First-principles data

| Crystal | Symmetry | System | Functional | Remark | Result |
|---|---|---|---|---|---|
| AgAl₅Te₈(001) | P4̄2m, #111 | - | r2SCAN+rVV10 | - | surface energy γ 0.30 J m⁻² |
| ThPtGa₃ | I4mm, #107 | - | r2SCAN+rVV10 | - | volumetric mass density 11.03 g/cm³; energy above the convex hull of competing phases -41 meV/atom; atomization energy per atom 5.18 eV per atom; density of states at the Fermi level 0.23 per eV per atom |
| SrIn₂Bi₂ | P6₃/mmc, #194 | face: (0 0 1) | r2SCAN+rVV10 | - | γ_(001) for the most stable termination 0.42 J m⁻²; work function Φ of the (001) surface (lowest-energy termination) 4.29 eV |
| Ga₉As₈N | P1, #1 | neutral V(N) defect, N-rich | r2SCAN meta-GGA | - | E_f 1.97 eV |
| La2NiO4 | P42/ncm | (113) surface | r2SCAN meta-GGA | - | ionization potential 4.15 eV |
| In₃₁TcTe₁₆S₃₂ | P1, #1 | - | r2SCAN+rVV10 | - | calculated energy gap 0.90 eV |
| trigonal GST147 | - | - | vdW-DF3-opt2 | - | magnetic moment per atom 0.00 μ_B/atom |
| Rb₂KGdI₆ | C2, #5 | - | r2SCAN+U ΔSCF, scaled to measurement | - | estimated position of the lowest-energy 4f–5d absorption of trivalent cerium 3.24 eV |
| PbAs₂O₆ | P3̄1m, #162 | - | HSE06 hybrid DFT | - | calculated energy gap 3.83 eV |
| AgCuGa2Se4 | I-4 | - | an optimally tuned hybrid (PBE-based, with a spin-orbit correction) | - | calculated smallest vertical gap minus fundamental gap at the optimally tuned hybrid level 0.00 eV |
| Ag2SnTe2Se | Cmc21 | - | r2SCAN+rVV10 | - | V/N 31.0 A^3/atom |
| Na3Ca2BiO6 | Fddd | - | r2SCAN meta-GGA | - | high-frequency dielectric constant ε_∞ (r2SCAN) 3.52 |
| PbZn₁₆Si₇O₄₀(221̄) | Cm, #8 | - | r2SCAN meta-GGA | - | surface energy γ 0.67 J m⁻² |
| tetradymite-type Hf₂PTe₂ | R3̄m, #166 | - | r2SCAN+D4 | - | volumetric mass density 8.53 g/cm³; energy above the convex hull of competing phases -4 meV/atom; density of states at the Fermi level 0.29 per eV per atom |
| SrMgO₂(103) | Pnma, #62 | - | r2SCAN meta-GGA | - | surface energy γ 1.21 J m⁻² |
| MgZnTe2 | P-4m2 | - | G0W0@r2SCAN (with r2SCAN's spin-orbit coupling added) | - | calculated minimum direct band gap (G0W0+SOC) 2.84 eV; calculated energy difference between the lowest direct and fundamental quasiparticle gaps (G₀W₀ including spin–orbit coupling) 0.00 eV |
| Zr₂FeGe₂ | C2/m, #12 | - | r2SCAN meta-GGA | - | specific surface energy of the easiest face in its most favourable termination 1.25 J m⁻²; WF of the most easily formed facet in its most stable termination 4.50 eV |
| Ti₃SnO₈ | Immm, #71 | Pb(Ti) defect | r2SCAN, against HSE06's band edges | - | acceptor CTL w.r.t. VBM 2.76 eV; depth ΔE of the deepest defect level from the closer of E_c and E_v 0.62 eV |
| Ti₂Sn₃O₁₀ | Cmm2, #35 | - | r2SCAN meta-GGA | - | calculated energy gap 2.32 eV |
| Sr₃Cu₂O₆ | I4/mmm, #139 | - | r2SCAN meta-GGA | with most of the surface rearranged | elongation ratio of the Wulff shape 1; flatness of the equilibrium crystal shape 1.268; weighted surface energy of the Wulff shape 0.78 J m⁻²; formation energy ΔE_f for a 5 nm crystallite -1.894 eV per atom; degree of sphericity of the equilibrium crystal habit 0.90 |
| tetragonal tin difluoride | - | - | HSE06+D3 | - | calculated energy gap 4.15 eV |
| Ca₄Ta₂O₉ | P3̄c1, #165 | - | G0W0 with the Bethe-Salpeter equation (from r2SCAN) | - | calculated optical band gap (G0W0-BSE) 5.70 eV; G0W0-BSE energy of the first direct exciton 5.70 eV; calculated exciton binding energy E_b accounted for in the optical band gap 1.34 eV |
| Pd₄GeSb(001) | Pnma, #62 | - | r2SCAN meta-GGA | - | surface energy γ 0.97 J m⁻² |
| Sr₅Nb₄O₁₅(0001) | P3̄c1, #165 | atoms: as cut, against: water | HSE06, as a correction to r2SCAN+rVV10 | - | HSE06 depth of the valence band maximum below the vacuum level 4.55 eV; HSE06 electron affinity 0.15 eV |
| CaNi4B | P6/mmm | (0001) surface, no spin | r2SCAN meta-GGA | - | surface energy γ 1.91 J m⁻² |
| GaSbO4 | Cmmm | - | DFT-LDA | - | formation enthalpy -1.92 eV per atom |
| Bi₃OSe₃(101̄1) | P6₃/m, #176 | - | r2SCAN+rVV10 | - | surface energy γ 0.31 J m⁻² |
| CuAl2-type Ta₂Ni(301) | I4/mcm, #140 | nonmagnetic calculation | r2SCAN meta-GGA | - | WF 4.03 eV |
| Na₄MgF₆ | R3̄c, #167 | - | r2SCAN meta-GGA | - | volumetric mass density 2.88 g/cm³; energy above the convex hull of competing phases 52 meV/atom; atomization energy per atom 4.18 eV per atom |
| cadmium tetraphosphide(100) | P2₁/c, #14 | - | r2SCAN meta-GGA | on (100), C next to Cd, H to P | r2SCAN dissociative adsorption energy of CH₄ (adjacent fragments) 1.11 eV |
| Ir₇VN₁₆ | P1, #1 | - | r2SCAN meta-GGA | the magnetic order is undecided | highest magnetic moment on any atom 0.92 μ_B; saturation magnetization 0.06 T; absolute spin polarisation at the Fermi level 7 %; energy of the lowest non-ferromagnetic order relative to the ferromagnetic state -3 meV per magnetic atom |
| Mn₄FeGa(310) | Cm, #8 | - | r2SCAN meta-GGA | - | surface energy γ 1.64 J m⁻² |